First-principles data

| crystal | symmetry | case | lab value | theory | calculated band gap [eV] |
|---|---|---|---|---|---|
| Mo3Ru6Co | P3m1, No. 156 | (0001) biaxial strain, ε = -2.25% | - | DFT (PBEsol) | 0.00 |
| NbCrGe | P-62m | +1.5% uniaxial strain along [0001] | - | DFT (PBE) | 0.00 |
| BaCaTi2O6 | Amm2 | -1.5% biaxial strain in the (001) plane, other dimensions held | - | DFT (PBE) | 2.23 |
| HfV2TiSi8 | Cm | +1% biaxial strain in the (001) plane, other dimensions held | - | DFT-LDA | 0.00 |
| Fe2PtPd | I4/mmm | - | - | LAK | 0.00 |
| Cd3SeTe2 | P-3m1, No. 164 | - | - | HSE06 hybrid DFT | 0.00 |
| Sb2PCl | P3m1, No. 156 | at a pressure of 1.5 GPa | - | LAK | 0.00 |
| Sc2AlN3 | Immm, No. 71 | (001) biaxial strain, ε = +1% | - | HSE06 hybrid DFT | 1.63 |
| HfZr3CN3 | P3m1 | +0.75% shear strain between [1-100] and [0001] | - | DFT (PBEsol) | 0.00 |
| Al4Hf3C6 | R-3m | +1.5% biaxial strain in the (0001) plane, other dimensions held | - | r2SCAN meta-GGA | 0.00 |
| W2MoO9 | Cmmm, No. 65 | applied [001]–[100] shear of +3.38% | - | HSE06@PBE | 1.86 |
| ZrSe2 | - | two-dimensional (2D) nanosheet, keeping the ZrS2 lattice | - | LDA (VWN) | 0.00 |
| ordered MgS0.5Te0.5 | Cm, No. 8 | - | - | r2SCAN meta-GGA | 2.25 |
| C15 MgCu2 | - | (111) biaxial strain, ε = -2.25% | unstrained MgCu2 (Fd-3m): band gap = 0 eV (metallic, no gap) | LDA (VWN) | 0.00 |
| wurtzite SiGe | P63mc | - | Si0.5Ge0.5 (alloy, amorphous): optical gap = 1.43 eV (film, hydrogenated a-Si,Ge:H, about 50 at.% Ge, magnetron sputtered, Tauc plot) | revPBE | 0.51 |
| WMoTeSe3 | P1, No. 1 | +2% uniaxial strain parallel to [001] | - | HSE06@PBE | 1.20 |